compound & symmetry & functional & mean distance from Ba to its 9 nearest neighbours [Å] & mean distance from Sr to its 9 nearest neighbours [Å] \\
\hline
Ba2Sr2Mg2P3Cl3 & Cm & DFT (PBEsol) & 3.388 & 3.317 \\